{"compound": "Al4GeO8", "space_group": "C2/m, #12", "system": "(001) surface plane, 22.8 Å film", "method": "HSE06@PBE", "calculated min. direct gap [eV]": 3.993}
{"compound": "MnCoPdNi", "space_group": "Pmm2, #25", "method": "DFT (PBEsol)", "lattice parameter along the a axis [Å]": 2.629, "unit cell dimension b [Å]": 3.562, "c-axis length [Å]": 5.199, "ρ [g cm⁻³]": 9.516, "average distance from each atom to its closest neighbor [Å]": 2.460, "minimum interatomic distance [Å]": 2.411}
{"compound": "WSeTe", "system": "As substituting for Te in a sheet, 1 in 12", "method": "DFT (PBE)", "lattice parameter along the a axis [Å]": 3.425, "vertical height h between the lowest and highest atoms [Å]": 3.620, "mean distance between the dopant and its 3 nearest neighbours [Å]": 2.576, "areal strain based on area per atom [%]": -0.713}
{"compound": "3R-tungsten disulfide", "space_group": "R3m, #160", "system": "2D form, 3 layers", "method": "optB88-vdW", "effective mass of electrons [m₀]": 0.33}
{"compound": "CeTe3 (cerium tritelluride)", "space_group": "Cmcm, #63", "method": "PET-OMat-S (machine-learned potential)", "remark": "doubtful: it includes the strain energy of another functional's geometry", "enthalpy of formation [eV per atom]": -0.98}
{"compound": "zinc-blende GaAs", "space_group": "F-43m", "system": "(110) surface, 10.0 Å film", "experiment": "bulk GaAs (cubic, F-43m): band gap = 1.42 eV (direct)", "method": "SCAN", "calculated min. direct gap [eV]": 1.252}
{"compound": "NbSi2C3", "space_group": "P3m1, #156", "system": "Y(Nb), 11.1% Y", "method": "DFT (PBEsol)", "lattice parameter along the a axis [Å]": 3.163, "c-axis length [Å]": 8.095, "mean distance between the dopant and its 4 nearest neighbours [Å]": 2.266, "change in cell volume per atom [%]": 1.196}
{"compound": "Ag", "space_group": "Fm-3m", "method": "DFT (PBEsol)", "N(E) within ~0.2 eV of E_F [states/eV per atom]": 0.263, "average v_F [10⁵ m/s]": 14.19}